| crystal | system | method | remark | result |
|---|---|---|---|---|
| BAs:Cd (F-43m, [Cd] = 1.1×10²¹ cm⁻³, 3.12% of the B sublattice) | non-SOC calculation, ordered array of neutral impurities, host at its undoped r2SCAN lattice constants | TASK on r2SCAN geometries | not checked against measurements | E_VBM − E_F of the pure host at equal hole concentration with a homogeneous compensating background charge 0.440 eV |
| F-43m GaSb host with germanium incorporated at 3.12% of the antimony lattice positions (5.5×10²⁰ cm⁻³) | periodic doping, neutral charge state, lattice vectors held at pristine r2SCAN+rVV10 values, SOC off | TASK on r2SCAN geometries | not checked against measurements | Fermi level depth below the valence band maximum (undoped host, rigid-band approximation, same hole concentration) 0.272 eV; density of states at the Fermi energy for a rigid-band model of the pristine host with equal hole density 3.2e+21 per eV per cm³ |
| GaAlAs2 (P-4m2) with a substitutional C concentration of 3.4×10²⁰/cm³ (1.56% of As lattice sites) | atomically ordered alloy, neutral dopants on a regular lattice, r2SCAN cell of the dopant-free crystal, SOC off | TASK on r2SCAN geometries | not checked against measurements | E_VBM − E_F of the pure host at equal hole concentration with a homogeneous compensating background charge 0.126 eV |
| Ge (Fd-3m) doped with 0.781 at.% substitutional Cd (3.4×10²⁰ cm⁻³) | periodic dopants in charge state q = 0, undoped lattice parameters from r2SCAN, w/o SOC, CB edge taken as E_c(L) | r²SCAN | not checked against measurements | Fermi level depth below the valence band maximum (undoped host, rigid-band approximation, same hole concentration) 0.328 eV; density of states at the Fermi energy for a rigid-band model of the pristine host with equal hole density 3.4e+21 per eV per cm³ |